First-principles data

Compound & Symmetry & Case & Method & Remark & Result \\
\hline
TaTi5C4 & P3m1 & - & vdW-DF-C09 & - & density of states within about 0.2 eV of the Fermi level 0.531 states/eV per atom; spin polarisation near the Fermi level 10.96 %; largest spin moment on one atom 0.209 μB \\
Sc5Pt4Zn & P4/mmm & - & PBEsol & - & density of states within about 0.2 eV of the Fermi level 0.593 states/eV per atom \\
A15 V$_3$Sn & - & -1.5% (111) biaxial strain & WC & doubtful: the average over energy may be far from the value at the Fermi level itself, and can even change the other way & density of states within about 0.2 eV of the Fermi level 1.494 states/eV per atom \\
In2BiSb & P21/m & +0.75% biaxial strain in the (100) plane & MS-PBEl & doubtful & density of states within about 0.2 eV of the Fermi level 0.328 states/eV per atom \\
HfTa$_2$Fe$_3$ & P4/mmm & - & TPSS & - & density of states within about 0.2 eV of the Fermi level 0.721 states/eV per atom; spin polarisation near the Fermi level 68.27 %; largest spin moment on one atom 1.076 μB \\
V$_2$MoTiN$_4$ & P-6m2 & keeping the V$_2$MoCrN$_4$ lattice & PBEsol & - & density of states within about 0.2 eV of the Fermi level 0.523 states/eV per atom; shear modulus (Hill average) 247.5 GPa; Young's modulus (Hill average) 618.7 GPa; elastic constant C11 669.7 GPa; elastic constant C12 264.2 GPa; elastic constant C13 243.6 GPa \\
Ti3NbC2N2 & R-3m & at 9 GPa & r²SCAN & - & density of states within about 0.2 eV of the Fermi level 0.351 states/eV per atom \\
Ga4NAs3 & Cm & at 5 GPa & rSCAN & - & density of states within about 0.2 eV of the Fermi level 0.025 states/eV per atom \\
Ti$_2$Ge & I4/mcm & - & LDA & - & density of states within about 0.2 eV of the Fermi level 0.564 states/eV per atom \\
Zr4CN & I-4m2 & - & r²SCAN & - & density of states within about 0.2 eV of the Fermi level 0.439 states/eV per atom \\
NbPt$_2$Ni & I4/mmm & - & r²SCAN & - & density of states within about 0.2 eV of the Fermi level 0.459 states/eV per atom; mean Fermi velocity 4.633 10⁵ m/s; shear modulus (Hill average) 114.0 GPa; Young's modulus (Hill average) 298.6 GPa; elastic constant C11 357.5 GPa; elastic constant C12 220.0 GPa \\
NpAu$_2$Ge$_2$ & I4/mmm & +0.75% axial strain in the [100] direction & HLE17 & not the ground state; doubtful: the cells may be in different spin or electronic states, so their differences needn't come from the stated change & density of states within about 0.2 eV of the Fermi level 0.807 states/eV per atom; spin polarisation near the Fermi level 64.74 %; largest spin moment on one atom 4.400 μB \\
Hf$_3$SSe$_2$Te$_3$ & P3m1 & under biaxial strain of +1.6% in the (0001) plane, other dimensions fixed & OFR2 & - & density of states within about 0.2 eV of the Fermi level 0.173 states/eV per atom \\
LaGe3 & P63/mmc & on the lattice of EuGe3 & PBEsol & doubtful & density of states within about 0.2 eV of the Fermi level 0.364 states/eV per atom \\
Li$_2$AgAuSb$_4$ & P1 & - & r²SCAN & - & density of states within about 0.2 eV of the Fermi level 0.062 states/eV per atom \\
Cr$_3$C$_2$ & P4/mbm & +1% (110) biaxial strain & r²SCAN & - & density of states within about 0.2 eV of the Fermi level 0.887 states/eV per atom; energy relative to the unstrained cell 2.866 meV/atom; mean in-plane stress, positive in tension 5.495 GPa \\
CuCdGe2As4 & I-4 & -1.2% biaxial strain in the (001) plane & HSE06 & doubtful: the average over energy may be far from the value at the Fermi level itself, and can even change the other way & density of states within about 0.2 eV of the Fermi level 0.379 states/eV per atom \\
BaPdAs & P-6m2 & - & LDA (VWN) & doubtful: the average over energy may be far from the value at the Fermi level itself, and can even change the other way & density of states within about 0.2 eV of the Fermi level 0.676 states/eV per atom \\
NdPd2Sn2 & I4/mmm & on the lattice of NdPd2Ge2 & r²SCAN & doubtful: the cell isn't fully relaxed & density of states within about 0.2 eV of the Fermi level 1.281 states/eV per atom; spin polarisation near the Fermi level 57.13 %; largest spin moment on one atom 3.391 μB \\
MgRePd$_6$ & I4mm & - & r2SCAN+rVV10 & - & density of states within about 0.2 eV of the Fermi level 0.765 states/eV per atom \\
Ta$_5$Pd & C2/m & - & HISS & - & density of states within about 0.2 eV of the Fermi level 0.513 states/eV per atom \\
Sc$_3$Ga & Immm & - & TPSS & - & density of states within about 0.2 eV of the Fermi level 0.906 states/eV per atom; mean Fermi velocity 2.694 10⁵ m/s \\
Hf2Ti4NiSb & Pm & +1.6% biaxial strain in the (100) plane & HSE06 & - & density of states within about 0.2 eV of the Fermi level 0.666 states/eV per atom; energy relative to the unstrained cell 6.321 meV/atom; mean in-plane stress, positive in tension 3.507 GPa \\
Pt$_2$PdSe$_6$ & P-31m & - & rev-vdW-DF2 & - & density of states within about 0.2 eV of the Fermi level 0.271 states/eV per atom \\
RbGeO & I4/mmm & - & r²SCAN & - & density of states within about 0.2 eV of the Fermi level 0.177 states/eV per atom \\
MgTiPt$_6$ & P4/mmm & - & PBEsol & - & density of states within about 0.2 eV of the Fermi level 0.636 states/eV per atom \\
Fe$_4$Co$_3$Mn & I4/mmm & - & PBEsol & - & density of states within about 0.2 eV of the Fermi level 0.941 states/eV per atom; spin polarisation near the Fermi level 23.00 %; largest spin moment on one atom 2.556 μB \\
HfZrTaS$_6$ & Cm & - & rVV10 & - & density of states within about 0.2 eV of the Fermi level 0.354 states/eV per atom; shear modulus (Hill average) 27.18 GPa; Young's modulus (Hill average) 67.14 GPa; Poisson's ratio (Hill average) 0.235 \\
Pt2PdCo3 & P3m1 & - & HSE12 & - & density of states within about 0.2 eV of the Fermi level 0.326 states/eV per atom; spin polarisation near the Fermi level -19.81 %; largest spin moment on one atom 2.470 μB \\
tetragonal PdF$_2$ & - & TiO2 (rutile) type input geometry & LDA (VWN) & - & density of states within about 0.2 eV of the Fermi level 0.846 states/eV per atom \\
TaAgCu & P4/nmm & -1% axial strain in the [100] direction & optB88-vdW & - & density of states within about 0.2 eV of the Fermi level 0.390 states/eV per atom; energy relative to the unstrained cell 0.783 meV/atom; uniaxial stress, positive in tension -1.896 GPa \\
IrCu$_4$Al$_5$ & P4/mmm & - & HSEsol & - & density of states within about 0.2 eV of the Fermi level 0.238 states/eV per atom \\